First-principles data

| crystal | case | functional | remark | vertical level above valence band (charge +2 to +1) [eV] | vertical level below conduction band (charge +2 to +1) [eV] |
|---|---|---|---|---|---|
| amorphous HfO2 | interstitial B, mean over sites | HSE06 | this method missed its lab check; a learned potential made the glass; only 2 of 6 sites gave a value | 4.86 | 0.88 |